DFT results

When HfTi2O6 (space group P321) is calculated with HSE, the calculated energy gap is 4.48 eV.
When Y₅Si₄ (space group No. 62) is calculated with r²SCAN, the calculated energy gap is 0.00 eV.
When Pb₁₅PtS₃₂ (space group No. 5) (nonmagnetic calculation) is calculated with HSE, the calculated energy gap is 0.80 eV.
When Ba₂CaMoO₆ (space group No. 87) is calculated with DD-r2SCANH with spin-orbit coupling, the calculated energy gap is 4.33 eV.
We ran HSE on Bi₂O₂(SO₃) (space group No. 1) and found that its calculated energy gap is 3.17 eV.
We ran HSE on PbGe3O8 (space group P-3m1) and found that its calculated energy gap is 2.66 eV.
When CsK2TaSe4 (space group Ama2) is calculated with HSE, the calculated energy gap is 3.04 eV.
We ran r2SCANh on CuMg23Cd7GaO32 (space group Cm) and found that its calculated energy gap is 1.68 eV.
We ran r2SCAN+rVV10 on In5O5(OH)Cl4 (space group P21/m) and found that its calculated energy gap is 1.20 eV.
When Ba₇Ca₈Pd(O₂)₁₆ (space group No. 1) (nonmagnetic calculation) is calculated with PBE0, the calculated energy gap is 2.97 eV.
When Ni₂PtGa (space group No. 123) is calculated with GGA-PBEsol, the calculated energy gap is 0.00 eV.
We ran r²SCAN on Al₂₄ZrGe₄TcO₄₈ (space group No. 3) and found that its calculated energy gap is 1.50 eV.